Calculated properties

crystal & space group & system & theory & remark & formation enthalpy [eV] \\
\hline
Mo1 Ni1 P1 & P$\bar{6}$2m, No. 189 & neutral P antisite on the Mo site (P$_{\mathrm{Mo}}$), 27-atom supercell, elemental reference states & r²SCAN+SOC & doubtful: it includes the strain energy of another functional's geometry & 2.46 \\
C4 Si1 & R3m, No. 160 & neutral missing C atom (v$_{\mathrm{C}}$) (site 7 of 8), in the silicon-rich limit, using a cell of 40 atoms & PET-OMat-S (machine-learned potential) & - & 1.47 \\